Simulation summary

With r2SCAN, we obtain for Au₂InSn₂Sb in R3m an electronic density of states near the Fermi level (within about 0.4 eV) of 0.387 states/eV per atom.

With PBEsol, we obtain for KLi₂Sb in Pmmn a reciprocal of the direction-averaged inverse hole effective mass of 0.342 mₑ, an arithmetic mean of the Voigt and Reuss shear moduli of 11.71 GPa, a Hill Young's modulus E_H of 28.73 GPa, a Poisson's ratio (Voigt–Reuss–Hill average) of 0.227 and a polycrystalline P-wave velocity of 3.502 km/s.

With r2SCAN, we obtain for Pd₃CuAu₄ in Cmmm an average distance from Au to its 12 nearest neighbors of 2.820 Å.

With HSE06, we obtain for the (10-10) surface of Ni2H in P-3m1 (10.9 Å film) an electronic density of states near the Fermi level (within about 0.2 eV) of 0.160 states/eV per atom, a spin polarization P close to the Fermi level of -15.82 % and a highest spin moment of any atom of 0.862 μB.

Calculations on a neutral calcium-on-scandium antisite defect (CaSc) (site 1 of 2) in CaSc₂MoO₆ in R3 (40-atom cell) with r2SCAN yield a M_tot per cell of 7 μB and a highest spin moment of any atom of 1.179 μB.

With HSE06, we obtain for BaCu₂Si in Pmmn (remark: doubtful: it includes the strain energy of another functional's geometry) a ΔH_f of -0.3 eV atom⁻¹.

Calculations on substitutional copper on the iron site (CuFe) in Sc₃Fe₂Co₇ in R3̄m (1 in 6) with PBEsol yield an electronic density of states near the Fermi level (within about 0.4 eV) of 1.179 states/eV per atom, a spin polarization P close to the Fermi level of -40.80 %, a M_tot per cell of 32.35 μB and a highest spin moment of any atom of 2.296 μB.

Calculations on substitutional tellurium on the bismuth site (TeBi) (site 2 of 2) in La₆As₂SbBi₃ in P1̄ (1 in 9) with r2SCAN yield a substitution energy E_sub of -1.7 eV.

Calculations on a neutral Sb vacancy (site 2 of 2) in Bi2Sb2STe5 in Cm (30-atom cell, from the pure elements) with MACE-MPA-0+D3(BJ) (machine-learned potential) yield an E_f of 1.2 eV.

With MACE-MPA-0 (machine-learned potential), we obtain for CdHg2ZnS4 in P3m1 a bulk elastic modulus of 51 GPa.

Calculations on CaRuO₄ in I4₁ with PBEsol+DMFT yield a long-time d-shell moment in the paramagnet (maximum over sites) of 1.267 μB and an instantaneous d-shell moment (maximum over sites) of 1.950 μB.

With PBEsol, we obtain for RhCu₈ in I4/mmm a ΔH_f of 0.0 eV atom⁻¹.

Calculations on substitutional calcium on the magnesium site (CaMg) (site 2 of 2) in Mg₃Sc₉O₂ in P3̄m1 (1 in 6) with r2SCAN yield a lattice parameter a of 6.448 Å, a length of lattice vector c of 7.941 Å, a mean dopant–neighbour distance over the 12 closest atoms of 3.281 Å and a relative change in mean atomic volume of 2.869 %.

With HSE06, we obtain for a neutral vacant cadmium site (VCd) in Cs₃CdH₅ in I4/mcm (36-atom cell) a calculated widest band gap in the vicinity of the Fermi level of 3.593 eV and a calculated E_LUMO − E_HOMO of 3.593 eV.

With PBEsol, we obtain for CaMg₅P₄ in P3̄m1 (remark: without LO-TO splitting) a highest optical phonon frequency at Γ of 343 1/cm.

With r2SCAN, we obtain for a neutral germanium-on-platinum antisite defect (GePt) (next to 12 Pt) in Pt₇Ge in Fm3̄m (32-atom cell) an electronic density of states near the Fermi level (within about 0.4 eV) of 0.822 states/eV per atom.